Pb3Ge2Si (P3m1, #156) / GGA-PBE / lattice constant a: 4.516 Å / lattice constant c: 11.08 Å / density: 6.745 g/cm³ / mean distance to the nearest neighbour: 2.755 Å / shortest distance between two atoms: 2.726 Å